DFT results

With GGA-PBEsol, we obtain for a neutral K-site vacancy in tetragonal KAlF4 (potassium tetrafluoroaluminate) (space group P4/mbm, tetragonal) (supercell of 24 atoms) a net spin moment of the cell of 1 μB and a largest spin moment on one atom of 0.064 μB.

Calculations on monoclinic Ge1 Hf1 N8 Sn4 (space group Pm, monoclinic) with r²SCAN yield an energy of mixing from GeSn2N4 and HfSn2N4 in the P21/m structure of 27.33 meV/atom.